DFT results

With DFT-r2SCAN, we obtain for Y3 Zn2 (space group P4/mmm) a volume of 24.9 Å^3/atom.
With DFT-r2SCAN, we obtain for cobalt monosilicide (space group Pnma) a volume of 11.5 Å^3/atom.
Calculations on Ge1 S6 Y3 (space group Cmc21) with DFT-r2SCAN yield a volume of 23.3 Å^3/atom.
With DFT-r2SCAN, we obtain for Mg1 Ni1 (space group Pm-3m) a volume of 13.7 Å^3/atom.
With DFT-r2SCAN, we obtain for Ca2MgPoO6 (space group P21/c) a volume of 12.4 Å^3/atom.
Calculations on Ba2 Sn7 Zn1 (space group P-4m2) with DFT-r2SCAN yield a volume of 31.3 Å^3/atom.
With r2SCAN+rVV10, we obtain for Br6 Cu1 I2 Tl1 (space group P-1) a volume of 31.3 Å^3/atom.
With DFT-r2SCAN, we obtain for Ag2 Al9 Ba3 (space group Immm) a volume of 23.6 Å^3/atom.
Calculations on B1 In1 Pt4 (space group C2/c) with DFT-r2SCAN yield a volume of 15.1 Å^3/atom.
Calculations on B1 Ca1 Er1 O4 (space group Pnma) with DFT-r2SCAN yield a volume of 12.5 Å^3/atom.
Calculations on RhZn3 (space group Pm-3m) with DFT-r2SCAN yield a volume of 13.4 Å^3/atom.
With r2SCAN+U, we obtain for Na2VO(SO4)2 (space group P212121) a volume of 12.8 Å^3/atom.
With DFT-r2SCAN, we obtain for NiRh2Ir (space group Pmmm) a volume of 13.2 Å^3/atom.
Calculations on Ag1 Bi2 Cs5 (space group R-3m) with r2SCAN+rVV10 yield a volume of 46.7 Å^3/atom.
Calculations on Br8 K3 Pb1 Rb3 (space group R-3m) with r2SCAN+rVV10 yield a volume of 39.5 Å^3/atom.
Calculations on O22 Ti13 (space group P-1) with r2SCAN+U yield a volume of 11.9 Å^3/atom.
With DFT-r2SCAN, we obtain for Ir1 La1 O6 Sr2 (space group C2/m) a volume of 14.8 Å^3/atom.
Calculations on Mn3RhPt12 (space group P4/mmm) with DFT-r2SCAN yield a volume of 15.0 Å^3/atom.
Calculations on Bi1 Mn6 O12 P1 (space group F-43m) with r2SCAN+U yield a volume of 11.4 Å^3/atom.
Calculations on ZrRh3In2 (space group Cmmm) with DFT-r2SCAN yield a volume of 16.8 Å^3/atom.
Calculations on Pd1 Rh2 Y4 (space group R-3m) with DFT-r2SCAN yield a volume of 22.9 Å^3/atom.
With r2SCAN+U, we obtain for Pb2FePuO8 (space group Cmmm) a volume of 13.4 Å^3/atom.
With r2SCAN+rVV10, we obtain for Cr2 Se4 Tl1 (space group P2/m) a volume of 24.8 Å^3/atom.
With DFT-r2SCAN, we obtain for Cu5 Ti1 Zn6 (space group Immm) a volume of 13.0 Å^3/atom.
With DFT-r2SCAN, we obtain for Ag1 Zn2 (space group Fd-3m) a volume of 15.0 Å^3/atom.
Calculations on Gd2NiRu3 (space group R-3m) with DFT-r2SCAN yield a volume of 17.2 Å^3/atom.
Calculations on Rb2WF6 (space group P-3m1) with r2SCAN+U yield a volume of 16.7 Å^3/atom.
Calculations on Au2 Bi1 Sr5 (space group I4/mcm) with DFT-r2SCAN yield a volume of 35.1 Å^3/atom.
Calculations on Cs1 Np1 Pd1 Te3 (space group P21/m) with r2SCAN+rVV10 yield a volume of 36.3 Å^3/atom.
With DFT-r2SCAN, we obtain for C2 Sb3 Y7 (space group Cmmm) a volume of 24.1 Å^3/atom.
Calculations on Sc5Ga2Sb2 (space group Cmce) with DFT-r2SCAN yield a volume of 22.2 Å^3/atom.
With DFT-r2SCAN, we obtain for B1 Fe2 Pd6 (space group Fm-3m) a volume of 14.0 Å^3/atom.